formula; space group; case; theory; remark; result
wurtzite AlN alloyed with Mg and V at 33.3% and 16.7% of the cation sites, respectively; -; zero stress, one Al24Mg16V8N48 special quasirandom structure (SQS); HSE06 on r2SCAN+rVV10 geometries; this method missed its lab check; calculated VBM–CBM gap (counting any defect levels) 1.5 eV
Gd-doped tetragonal (P42/nmc) HfO2 with Gd on 6.25% of cation sites and compensating vacancies on 1.56% of O sites; -; epitaxial constraint: polar phase (111), biaxial strain +2%, orientation of lowest energy for this phase, 1 SQS, Hf30Gd2O63; HSE06 on r2SCAN+rVV10 geometries; "not checked against measurements; the tetragonal cell is distorted, and is tetragonal only on average; 4f levels left out"; calculated VBM–CBM gap (counting any defect levels) 6.0 eV
rutile-based superlattice of TiO2 and ZrO2 layered parallel to the (100) plane; -; 2/2 cation-layer stacking, stress-free Pc structure; DD-PBE0 on r2SCAN+rVV10 geometries; not checked against measurements; calculated VBM–CBM gap 3.9 eV
perovskite SrTiO3 with 1 Y for Ti and 1 Ta for Ti in 4 formula units; -; lowest arrangement found, stress-free, space group P1; HSE06 on r2SCAN+rVV10 geometries; not checked against measurements; calculated VBM–CBM gap 4.3 eV
antipolar orthorhombic (Pbca) Hf0.5Zr0.5O2 with La on 6.25% of the cation sites, Ge on 3.12% of the cation sites and compensating vacancies on 1.56% of the O sites; -; stress-free, one quasi-random Zr15Hf14La2GeO63 cell; r²SCAN; not checked against measurements; calculated VBM–CBM gap (counting any defect levels) 4.2 eV
lutetium-doped wurtzite Al0.75Sc0.25N (2.08% of cation sites); -; zero stress, one Al35Sc12LuN48 special quasirandom structure (SQS); HSE; this method missed its lab check; calculated VBM–CBM gap (counting any defect levels) 4.8 eV
SrTiO3–BaTiO3 perovskite superlattice with (110) orientation; -; period of 1 + 3 cation planes, relaxed to zero stress, Pm; DD-PBE0 on r2SCAN+rVV10 geometries; not checked against measurements; calculated VBM–CBM gap 3.7 eV
α-PbO2 phase of TiO2 with 2 P substituting for Ti and 2 N for O per 8-formula-unit cell; -; lowest-energy config. found, stress σ = 0, s.g. P21; HSE06 on r2SCAN+rVV10 geometries; "not checked against measurements; the α-PbO2-type cell is probably only metastable; the α-PbO2-type cell's phonons weren't tested"; calculated VBM–CBM gap 3.4 eV
wurtzite GaN alloyed with Mg and W at 6.25% and 2.08% of the cation sites, respectively; -; zero stress, one Ga44Mg3WN48 special quasirandom structure (SQS); HSE; this method missed its lab check; calculated VBM–CBM gap (counting any defect levels) 2.7 eV
polar orthorhombic (Pca21) HfO2; -; (001) film at +3% biaxial strain; HSE06 on r2SCAN+rVV10 geometries; not checked against measurements; calculated VBM–CBM gap 6.2 eV
polar orthorhombic HfO2 (space group 29) with a cation-site Ce fraction of 12.5%; -; (001)-oriented film at 0% biaxial strain, single Hf28Ce4O64 special quasirandom structure; r2SCAN+rVV10; not checked against measurements; calculated VBM–CBM gap (counting any defect levels) 2.3 eV
tetragonal ZrO2:Ce (P42/nmc, Ce at 6.25% of cations); -; epitaxial constraint: polar phase (111), biaxial strain 0%, orientation of lowest energy for this phase, 1 SQS, Zr30Ce2O64; GGA-PBEsol; not checked against measurements; calculated VBM–CBM gap (counting any defect levels) 2.5 eV
antiparallel bilayer of GaSe in AbbA CbbC stacking; -; bottom-up stacking notation, uppercase anions; r2SCAN+rVV10; not checked against measurements; calculated VBM–CBM gap 2.0 eV
rhombohedral NbKO3; R3m, no. 160; -; DD-PBE0 on r2SCAN+rVV10 geometries; one mode may be slightly unstable; calculated VBM–CBM gap 3.7 eV
anatase TiO2:La (4 La replacing Ti, 2 O vacancies, 8-formula-unit cell); -; minimum-energy configuration among those examined, no residual stress, sp. gr. P21/c; HSE06 on r2SCAN+rVV10 geometries; "not checked against measurements; the anatase cell is probably only metastable; the anatase cell is partly reconstructed"; calculated VBM–CBM gap 5.8 eV
untwisted (0°) bilayer of PtSe2 atop SnS2 with the bottom-to-top stacking sequence AbC BcA; -; bottom-up stacking notation, uppercase anions, strained into a commensurate 1×1 cell; HSE06 on r2SCAN+rVV10 geometries; not checked against measurements; calculated VBM–CBM gap 1.1 eV
polar orthorhombic ZrO2 (space group 29) with a cation-site Ti fraction of 12.5%; -; (001)-oriented film at 0% biaxial strain, single Zr28Ti4O64 special quasirandom structure; HSE06 on r2SCAN+rVV10 geometries; not checked against measurements; calculated VBM–CBM gap (counting any defect levels) 4.6 eV
antiparallel bilayer of SnS2 on H-MoTe2 in AbA CbA stacking; -; bottom-up stacking notation, uppercase anions, strained into a commensurate 1×1 cell; rev-vdW-DF2 with spin-orbit coupling; "not checked against measurements; rough, as the gap is nearly or fully closed"; calculated VBM–CBM gap 0.1 eV
Gd-doped monoclinic ZrO2 (P21/c) with Gd on 6.25% of cation sites and charge-compensating vacancies on 1.56% of O sites; -; epitaxial constraint: polar phase (001), biaxial strain +3%, orientation of lowest energy for this phase, 1 SQS, Zr30Gd2O63; HSE06 on r2SCAN+rVV10 geometries; "not checked against measurements; 4f levels left out"; calculated VBM–CBM gap (counting any defect levels) 5.2 eV
non-polar orthorhombic (Pbcn) HfO2 with uncompensated vacancies on 1.56% of the O sites; -; clamping: polar-phase (001) plane at -2% biaxial strain, orientation: lowest in energy for this phase, cell: Hf32O63; LDA; not checked against measurements; calculated VBM–CBM gap (counting any defect levels) 1.7 eV
polar orthorhombic (Pca21) HfO2 with Sn on 12.5% of the cation sites; -; stress-free, one quasi-random Hf28Sn4O64 cell; r2SCAN+rVV10; not checked against measurements; calculated VBM–CBM gap (counting any defect levels) 4.4 eV
non-polar orthorhombic Hf0.5Zr0.5O2 (space group Pbcn) doped with 12.5 cat.% Sn; -; zero stress, one Hf14Zr14Sn4O64 special quasirandom structure (SQS); HSE06 on r2SCAN+rVV10 geometries; not checked against measurements; calculated VBM–CBM gap (counting any defect levels) 5.8 eV
layered hexagonal phase of AlN with a dysprosium cation fraction of 4.17%, constrained to stay flat; -; zero stress, one Al46Dy2N48 special quasirandom structure (SQS); r²SCAN; "the same calculation in HSE06 missed its lab check; 4f levels left out"; calculated VBM–CBM gap (counting any defect levels) 3.7 eV
4-layer stack of H-MoTe2 in AbA BcB CbC BaB stacking; -; bottom-up stacking notation, uppercase anions; HSE06 on r2SCAN+rVV10 geometries; not checked against measurements; calculated VBM–CBM gap 1.3 eV